{"formula": "Ca5Zr4O13 in the Ruddlesden-Popper structure", "case": "unstressed polar Cmc2₁ phase, ideal Ruddlesden-Popper axes with a ≤ b", "xc": "GGA-PBEsol", "remark": "the same calculation in PBEsol on the r2SCAN+rVV10 structure missed its lab check", "high-frequency dielectric constant along a": 4.54, "optical dielectric constant along the b axis": 4.54, "electronic (ion-clamped) permittivity along c": 4.44}
{"formula": "indium zinc oxide (amorphous, 1 In per 3 Zn)", "case": "Zn atom (bonded to 4 O; 3.09 Å from the defect) at interstitial H (charge +1; as a hydroxyl; nearest metals Zn at 2.2 Å, Zn at 2.5 Å, In at 2.7 Å, In at 2.8 Å and Zn at 2.8 Å)", "xc": "r²SCAN", "remark": "not checked against measurements; a learned potential made the glass; without the cell's charged background, about 0.2 eV higher per unit of positive charge; with the core hole its sign may differ", "initial-state Zn 1s binding energy relative to the average for zinc in the defect-free film [eV]": -0.09, "initial-state Zn 1s core-level binding energy shift relative to the same atom in the defect-free structure [eV]": 0.08}